DFT results

According to r²SCAN, a Mo Σ3(111) grain boundary with a vacancy at the loose site has a segregation energy per defect of -3.01 eV and an excess volume per unit grain boundary area of 0.274 Å. At the r²SCAN level, a (10-11) grain boundary in Ru with C in hole 2 and C in hole 3 shows a segregation energy per defect of -0.44 eV, a γ<sub>GB</sub> of -0.51 J/m^2, an excess volume per unit grain boundary area of 0.908 Å and a specific resistance γ<sub>R</sub> of 0.887 fΩ m².